Q: What does DFT (r2SCAN) give for a Zn atom (neighbours O at 1.85, 1.90 and 2.00 Å; nearest metal Zn at 3.00 Å; 2.04 Å from the defect) at an O vacancy (charge +2; the missing O was bonded to 1 Ga and 2 Zn; nearest metals Zn at 2.0 Å, Zn at 2.0 Å, Ga at 2.6 Å, Ga at 2.9 Å and In at 3.7 Å) in glassy InGaZnO₄ (remark: not checked against measurements; a learned potential made the glass; includes a lasting rearrangement of the glass; without the cell's charged background, about 0.2 eV higher per unit of positive charge; with the core hole its sign may differ)?
A: The initial-state Zn 1s core-level binding energy shift relative to the Zn average in the defect-free film is 1.02 eV and the initial-state contribution to the Zn 1s binding energy shift, referenced to the same atom with no defect present is 1.08 eV.